{"formula": "triclinic BaI4 (barium iodide)", "sg": "P-1", "xc": "r2SCAN+D3(BJ)-ATM", "remark": "doubtful", "me* [mₑ]": 1.85}
{"formula": "monoclinic PdTeO3", "sg": "C2/m", "xc": "r2SCAN+rVV10", "remark": "doubtful", "me* [mₑ]": 0.78}
{"formula": "monoclinic Cu2Na2RbCsP2", "sg": "Pm", "xc": "DFT-PBEsol", "me* [mₑ]": 0.24}
{"formula": "tetragonal CdAg2SiS4", "sg": "I-42m", "xc": "r2SCAN+SOC", "me* [mₑ]": 0.21}
{"formula": "orthorhombic Sn2SiN4", "sg": "Imma", "xc": "GLLB-SC", "me* [mₑ]": 0.20}
{"formula": "rhombohedral SbAt3", "sg": "R-3", "case": "2D sheet, 2 layers", "xc": "v2-sregTM", "me* [mₑ]": 0.24}
{"formula": "trigonal ZrTi2Pt3Si3 (zirconium titanium platinum silicide)", "sg": "P3m1", "xc": "DFT-r2SCAN", "me* [mₑ]": 0.51}
{"formula": "tetragonal BaAl2S4 (barium aluminum sulfide)", "sg": "I422", "xc": "PBEsol+D3(BJ)", "me* [mₑ]": 0.51}
{"formula": "tetragonal HgMgSi2P4", "sg": "I-4", "xc": "mBJ", "me* [mₑ]": 0.28}
{"formula": "trigonal ScIn2N3 (scandium indium nitride)", "sg": "P-3m1", "xc": "DFT (LDA)", "me* [mₑ]": 0.16}
{"formula": "monoclinic ordered GaSe0.75S0.25", "sg": "C2/m", "case": "2D sheet, 1 layer", "xc": "rVV10", "me* [mₑ]": 0.17}
{"formula": "monoclinic Sn2Ge2SeTe3", "sg": "Cm", "xc": "DFT-PBEsol", "remark": "doubtful: the gap is so narrow that the bands may be inverted", "me* [mₑ]": 0.15}